Calculated properties

| Crystal | System | Method | Remark | Result |
|---|---|---|---|---|
| the aqueous cleavage of the B-O bond of B(OH)2-OB(OH)2 (a cluster model of B2O3) by acid hydrolysis with H3O⁺ | 3 further explicit waters, etchant at 1 mol/L, associative path | ωB97M-V/C-PCM//B3LYP-D4 | this method missed its lab check; probably too high, as the hydronium must stay beside the bond | free energy of activation ΔG_act (25 °C, max. rise from reactants or any prior minimum) 76.7 kJ/mol; lg(k/s⁻¹) per bond from Eyring theory at 25 °C and c(etchant) = 1 mol/L -0.6 |
| amorphous phase of InGaZnO₄ (3 K/ps quench) | O atom (bonded to 2 In, 1 Ga and 1 Zn at 1.85 to 2.19 Å), defect-free, melt-quenched sample 4 | r2SCAN | such values missed their lab check; a learned potential made the glass; the sign means little, as η is near 1 | electric quadrupole coupling constant C_Q of the O-17 nucleus -2.50 MHz; EFG tensor asymmetry 0.94 |